Computed values

| Crystal | Symmetry | Functional | Remark | Mixing enthalpy with respect to I4̄2m SrCaSn₂O₆ and I4̄2m SrCaPb₂O₆ [meV atom⁻¹] |
|---|---|---|---|---|
| SrCaSnPbO₆ | I4̄ | vdW-DF-cx | doubtful: the cell and its end members may not have kept one structure | 4.773 |